Computed values

clean Ru(0001) vs. amorphous Al2O3 with 7.2 OH/nm², initial uptake of trimethylaluminium after the inhibitor acetic acid (100 Pa; a layer with a one-molecule gap in each cell wherever it stays), precursor at 10 Pa by transition-state theory on optB88-vdW//r2SCAN+rVV10 (no better than guessing on published processes) (remark: r2SCAN+rVV10 missed its lab check on sticking probabilities; first steps on ideal surfaces, not a film's selectivity; one patch of a glass that a learned potential made; the slab has a lower form; this approach missed its lab check on selectivity; uptake on Al2O3 is rough; uptake on Ru(0001) is rough) → log10 of the uptake rate on Ru(0001) over that on Al2O3 (150 °C) -1.1